First-principles data

Formula, Space group, System, experiment, Method, Remark, Result
Bi1 La1 O6 Sc2, P-3m1, -, -, MACE-MPA-0 (machine-learned potential), -, lowest zone-center optical phonon frequency (negative if imaginary) 37.77 cm-1
InGa3Se3S, P3m1, at 3 GPa, -, PET-OMat-S+D3(BJ) (machine-learned potential), -, lowest zone-center optical phonon frequency (negative if imaginary) 31.24 cm-1
Ga3 In2 Zr3, P-6m2, -, -, PET-OMat-S (machine-learned potential), -, lowest zone-center optical phonon frequency (negative if imaginary) 45.64 cm-1
hcp Ag, P63/mmc, -, -, PBE+rVV10L, -, lowest zone-center optical phonon frequency (negative if imaginary) 67.89 cm-1
cubic perovskite CsCdF3, Pm-3m, +1% biaxial strain in the (001) plane, -, GGA-PBEsol, -, lowest zone-center optical phonon frequency (negative if imaginary) 74.75 cm-1
B6 Ba1, Pm-3m, -, -, GGA-PBEsol, -, lowest zone-center optical phonon frequency (negative if imaginary) 185.2 cm-1
AlPS4, I222, +2.4% biaxial strain in the (001) plane, -, rev-vdW-DF2, -, lowest zone-center optical phonon frequency (negative if imaginary) 75.28 cm-1
cubic Li3Bi, -, -, -, PET-OMat-S (machine-learned potential), -, lowest zone-center optical phonon frequency (negative if imaginary) 150.7 cm-1
Al4 Ni1 Pt3, R3, "(0001) biaxial strain, ε = +1%", -, GGA-PBEsol, -, lowest zone-center optical phonon frequency (negative if imaginary) 92.84 cm-1
Cu1 Ni1 Zn2, Pmmm, "(010) biaxial strain, ε = +1.2%", -, vdW-DF-cx, -, lowest zone-center optical phonon frequency (negative if imaginary) 146.7 cm-1
Ge2 Pd3, P-6m2, -, -, PET-OMat-S (machine-learned potential), -, lowest zone-center optical phonon frequency (negative if imaginary) -28.62 cm-1
Al3 N4 Sc1, Pm-3m, uniaxially strained by +3% along [110], -, PET-MAD-S 1.6 (machine-learned potential), -, lowest zone-center optical phonon frequency (negative if imaginary) 230.3 cm-1
GeSiO4, Cmmm, +1% uniaxial strain along [100], -, GGA-PBE, -, lowest zone-center optical phonon frequency (negative if imaginary) 187.6 cm-1; ⟨ε_∞⟩ 3.952
Al3 As2 Bi1 O12, C2, -, -, SevenNet-l3i5 (machine-learned potential), -, lowest zone-center optical phonon frequency (negative if imaginary) 37.91 cm-1
Cs1 F3 Pb1, Pm-3m, at the lattice parameters of CsCaF3, -, WC, -, lowest zone-center optical phonon frequency (negative if imaginary) -156.3 cm-1
zinc-blende CdSe, F-43m, +1.5% biaxial strain in the (111) plane, -, GGA-PBEsol, -, lowest zone-center optical phonon frequency (negative if imaginary) 162.6 cm-1
TiGeSiO6, P2, -, -, MACE-MPA-0 (machine-learned potential), -, lowest zone-center optical phonon frequency (negative if imaginary) -75.35 cm-1
Al2 Ga1 N4 Sc1, Pm, "(010) biaxial strain, ε = +3%", -, GGA-PBEsol, -, lowest zone-center optical phonon frequency (negative if imaginary) 140.3 cm-1; ⟨ε_∞⟩ 5.687; directionally averaged long-wavelength refractive index 2.385
HfTe2, P-3m1, -, -, optB88-vdW, -, lowest zone-center optical phonon frequency (negative if imaginary) 77.87 cm-1
CdSiSb2, P4/mmm, -, -, GGA-PBE, -, lowest zone-center optical phonon frequency (negative if imaginary) 40.21 cm-1
C1 Li2 O3, C2/m, -, "C1 Li2 O3 (monoclinic, C2/c): refractive index 1.43 (at 589 nm, lower of two listed values)", GGA-PBE, -, lowest zone-center optical phonon frequency (negative if imaginary) -129.8 cm-1; ⟨ε_∞⟩ 2.581; directionally averaged long-wavelength refractive index 1.607
LiSbTe2, R-3m, -, -, LDA, -, lowest zone-center optical phonon frequency (negative if imaginary) 70.21 cm-1
In1 Li1 O2, I41/amd, "(001) biaxial strain, ε = -1.2%", -, PBE+D3, -, lowest zone-center optical phonon frequency (negative if imaginary) 76.05 cm-1
Hf1 O8 Zr3, P1, -, -, SevenNet-l3i5 (machine-learned potential), -, lowest zone-center optical phonon frequency (negative if imaginary) 101.7 cm-1
Fe3CoNi8, P2/m, -, -, MACE-MPA-0 (machine-learned potential), -, lowest zone-center optical phonon frequency (negative if imaginary) 114.2 cm-1
Ir1 Ni4 Si10, Immm, -, -, PET-OMat-S (machine-learned potential), -, lowest zone-center optical phonon frequency (negative if imaginary) 70.34 cm-1
α-HgS, -, -, -, PBEsol+D3(BJ), -, lowest zone-center optical phonon frequency (negative if imaginary) 49.40 cm-1
cubic WO3, -, "ε = -3% along [110], all other strain components zero", -, GGA-PBEsol, doubtful, lowest zone-center optical phonon frequency (negative if imaginary) -328.7 cm-1
Co2 Ta1, Fd-3m, -, -, EAM (force field), -, lowest zone-center optical phonon frequency (negative if imaginary) 62.95 cm-1
Cd1 Mg2 O4 Zn1, P4mm, uniaxially strained by +0.8% along [110], -, GGA-PBEsol, -, lowest zone-center optical phonon frequency (negative if imaginary) 91.26 cm-1
Al1 Cu1, P4/mmm, "(110) biaxial strain, ε = +2%", -, GGA-PBEsol, -, lowest zone-center optical phonon frequency (negative if imaginary) 203.9 cm-1
K1 O3 Rb1 Sn2, R-3m, "(0001) biaxial strain, ε = -1%", -, GGA-PBEsol, -, lowest zone-center optical phonon frequency (negative if imaginary) -65.22 cm-1